DFT results

| crystal | space group | functional | result |
|---|---|---|---|
| PtRhGe | No. 62 | r2SCAN | mass per unit volume 14.00 g/cc; E_coh 5.44 eV per atom; DOS at E_F 0.522 per eV per atom |
| Fe2Cs3Cl7F2 | No. 8 | r²SCAN+U+rVV10 | mass per unit volume 3.38 g/cc |
| Sr2CrWO6 | I4/m | r2SCAN | mass per unit volume 7.02 g/cc; E_coh 6.03 eV per atom; DOS at E_F 0.16 per eV per atom |
| BiCa2I | No. 166 | r2SCAN | mass per unit volume 4.80 g/cc; E_coh 3.29 eV per atom |
| NiMgP | No. 194 | r2SCAN | mass per unit volume 4.25 g/cc; E_hull (compound itself excluded from the hull) 73 meV per atom; E_coh 3.85 eV per atom; DOS at E_F 0.50 per eV per atom |
| Lu3H2Te3F | P-62m | r²SCAN+rVV10 | mass per unit volume 9.15 g/cc; E_hull (compound itself excluded from the hull) 42 meV per atom; E_coh 4.71 eV per atom |
| Ca2H13B3 | No. 119 | r2SCAN | mass per unit volume 1.40 g/cc; E_hull (compound itself excluded from the hull) 43 meV per atom; E_coh 3.33 eV per atom |
| Hf2SbS5Br | No. 1 | PBE | mass per unit volume 3.77 g/cc; E_hull (compound itself excluded from the hull) 24 meV per atom; E_coh 4.75 eV per atom |